Computed values

Calculations on Y2TaNbO8 in C222 (P = 1.5 GPa) with CHGNet 0.3.0 (machine-learned potential) yield a mean atomic volume of 15.1 A^3/atom.